According to ωB97M-V//ωB97X-D3(BJ), gaseous AlF3(SMe2) (name: (dimethyl sulfide)trifluoroaluminium) has a S 3p share of the orbital emptied by vertical ionization of 72 %, a H 1s share of the orbital emptied by vertical ionization of 11 %, a F 2p share of the orbital emptied by vertical ionization of 9 %, a C 2p share of the orbital emptied by vertical ionization of 4 % and a root-mean-square radius of the orbital emptied by vertical ionization of 1.7 Å. At the ωB97M-V//ωB97X-D3(BJ) level, gaseous SiH3(SH) (name: (sulfanyl)silane) shows a S 3p share of the orbital emptied by vertical ionization of 88 %, a H 1s share of the orbital emptied by vertical ionization of 11 % and a root-mean-square radius of the orbital emptied by vertical ionization of 1.6 Å. At the ωB97M-V//ωB97X-D3(BJ) level, gaseous InS (name: indium monosulfide) shows a S 3p share of the orbital emptied by vertical ionization of 87 %, a In 5p share of the orbital emptied by vertical ionization of 11 % and a root-mean-square radius of the orbital emptied by vertical ionization of 1.4 Å. According to ωB97M-V//ωB97X-D3(BJ), gaseous GeS (name: germanium monosulfide) has a S 3p share of the orbital emptied by vertical ionization of 76 %, a Ge 4p share of the orbital emptied by vertical ionization of 22 % and a root-mean-square radius of the orbital emptied by vertical ionization of 1.4 Å. At the ωB97M-V//ωB97X-D3(BJ) level, gaseous SF2Br (name: bromodifluorosulfur) shows a S 3p share of the orbital emptied by vertical ionization of 57 %, a F 2p share of the orbital emptied by vertical ionization of 23 %, a Br 4p share of the orbital emptied by vertical ionization of 18 % and a root-mean-square radius of the orbital emptied by vertical ionization of 1.6 Å. At the ωB97M-V//ωB97X-D3(BJ) level, gaseous CrS2 (name: chromium disulfide) (remark: spin-contaminated) shows a S 3p share of the orbital emptied by vertical ionization of 84 %, a Cr 3d share of the orbital emptied by vertical ionization of 10 %, a share of the orbital emptied by vertical ionization that lies outside the free atoms' occupied shells of 4 % and a root-mean-square radius of the orbital emptied by vertical ionization of 2.0 Å. According to ωB97M-V//ωB97X-D3(BJ), gaseous MoO2S (name: dioxosulfidomolybdenum) has a S 3p share of the orbital emptied by vertical ionization of 83 %, a O 2p share of the orbital emptied by vertical ionization of 13 % and a root-mean-square radius of the orbital emptied by vertical ionization of 1.6 Å. At the ωB97M-V//ωB97X-D3(BJ) level, gaseous RhS2 (name: rhodium disulfide) (remark: a ground state's spin is unsure; a species has a lower, rearranged form; spin-contaminated; lacks the spin-orbit correction) shows a S 3p share of the orbital emptied by vertical ionization of 74 %, a Rh 4d share of the orbital emptied by vertical ionization of 22 % and a root-mean-square radius of the orbital emptied by vertical ionization of 1.6 Å.